Al3Ni5 (space group Cmmm), Al-site vacancy, with the a axis shorter than b by PBEsol + transition-state theory with r2SCAN vibrations (remark: the same calculation in r2SCAN missed its lab check on diffusion in compounds) → log₁₀ of the defect's own diffusivity parallel to b (cm²/s, not multiplied by defect concentration) at 300 °C -19.8
Au vacancy on Al-terminated P21/m AuAl(001), ideal cut, lowest-energy termination, cell with β = 92° by PBEsol + transition-state theory with r2SCAN vibrations (remark: the same calculation in r2SCAN missed its lab check on pure metals' adatoms; its lowest form is Au vacancy plus Al on Au's site plus Au on Al's site; a lower path may exist; may depend on the cell's size; this ideal face wouldn't be stable in equilibrium) → log10 of the defect diffusivity along [010] in cm²/s at 300 °C -12.7
Zr adatom on Al-terminated D023 Al3Zr(112), ideal cut, lowest-energy termination by RPBE + transition-state theory with r2SCAN vibrations (remark: the same calculation in r2SCAN missed its lab check on pure metals' adatoms; a lower path may exist; uses lower magnetic states in which it wasn't relaxed) → log10 of the surface-defect hopping diffusivity in cm²/s at 300 °C, transverse to [-110] -15.8, log₁₀ δD (surface mass transport, cm³/s, 100 °C, across [-110], stoichiometric) -54.6, log₁₀ δD (surface mass transport, cm³/s, 300 °C, across [-110], stoichiometric) -38.4, log₁₀ δD (surface mass transport, cm³/s, 400 °C, across [-110], stoichiometric) -33.9
Pt2Si (space group I4/mmm), Pt_Si-V_Si pair by PBEsol + transition-state theory with r2SCAN vibrations (remark: the same calculation in r2SCAN missed its lab check on diffusion in compounds; a lower path may exist) → log10 D_defect (cm²/s) at 300 °C, in-plane (⊥ c) -22.3